Computed values

Calculations on Cd2 Mg1 S3 (P-3m1, No. 164) ((0001) plane strained biaxially by -1.5%) with DFT-PBEsol yield a minimum optical phonon frequency ω$_{min}$ at the Γ point (imaginary modes negative) of 80.00 cm⁻¹, a lattice thermal conductivity (κ$_{xx}$ + κ$_{yy}$ + κ$_{zz}$)/3 at 300 K of 2.553 W m-1 K-1, a phonon thermal conductivity perpendicular to the c-axis at 300 K of 2.637 W m-1 K-1, a κ$_{L}$ along the c axis at 300 K of 2.386 W m-1 K-1 and a κ$_{l}$,avg (300 K, no isotope scattering) of 2.564 W m-1 K-1.

Calculations on As2 B3 In1 P2 (Cm, No. 8) with DFT (r2SCAN) yield a minimum optical phonon frequency ω$_{min}$ at the Γ point (imaginary modes negative) of 71.84 cm⁻¹.

With DFT (r2SCAN), we obtain for Ca1 Y1 Zn4 (Immm, No. 71) a minimum optical phonon frequency ω$_{min}$ at the Γ point (imaginary modes negative) of -45.38 cm⁻¹.

With PBEsol+D3(BJ)-ATM, we obtain for tetradymite-type Sb$_{2}$SeTe$_{2}$ (pressure: 2 GPa) a minimum optical phonon frequency ω$_{min}$ at the Γ point (imaginary modes negative) of 57.54 cm⁻¹.

With DFT (r2SCAN), we obtain for PbSn2Te3 (P-3m1) a minimum optical phonon frequency ω$_{min}$ at the Γ point (imaginary modes negative) of -33.53 cm⁻¹.

With DFT-PBEsol, we obtain for Cu1 P3 Si2 (Imm2, No. 44) ((100) plane strained biaxially by -1%) a minimum optical phonon frequency ω$_{min}$ at the Γ point (imaginary modes negative) of 83.10 cm⁻¹, a lattice thermal conductivity (κ$_{xx}$ + κ$_{yy}$ + κ$_{zz}$)/3 at 300 K of 28.00 W m-1 K-1 and a κ$_{l}$,avg (300 K, no isotope scattering) of 28.45 W m-1 K-1.

Calculations on Sc6InAgZn4 (I4/mmm) with MACE-MPA-0 (machine-learned potential) yield a minimum optical phonon frequency ω$_{min}$ at the Γ point (imaginary modes negative) of 54.22 cm⁻¹.

Calculations on Rh1 Ru1 Ta2 (P4/mmm, No. 123) with DFT-PBEsol yield a minimum optical phonon frequency ω$_{min}$ at the Γ point (imaginary modes negative) of 65.05 cm⁻¹.

Calculations on In3 Pd2 (P-3m1, No. 164) (ε = +2.4% along [0001], all other strain components zero) with DFT (r2SCAN) yield a minimum optical phonon frequency ω$_{min}$ at the Γ point (imaginary modes negative) of 87.92 cm⁻¹.

Calculations on inverse Heusler Fe2CoSi (F-43m) (+1.5% biaxial strain in the (001) plane, other dimensions held) with PET-OMat-S (machine-learned potential) yield a minimum optical phonon frequency ω$_{min}$ at the Γ point (imaginary modes negative) of 238.8 cm⁻¹.

With PET-MAD-S 1.6 (machine-learned potential), we obtain for Cd3 S1 Te4 Zn2 (Cm, No. 8) a minimum optical phonon frequency ω$_{min}$ at the Γ point (imaginary modes negative) of 31.00 cm⁻¹.

Calculations on As2 Ba1 Ge1 O8 (C2/m, No. 12) ((001) plane strained biaxially by +0.5%) with hybrid DFT (HSE06) yield a minimum optical phonon frequency ω$_{min}$ at the Γ point (imaginary modes negative) of 52.57 cm⁻¹.